The (010) surface of Cs2BaCd2Te4 (space group C2/m) (4.7 Å film) was studied in PBEsol+D3(BJ), where its calculated band gap equals 2.0 eV.
Within HSE06, the (100) surface of Nb2CuSi2 (space group Immm) (7.3 Å film) is found to have a calculated band gap of 0.0 eV.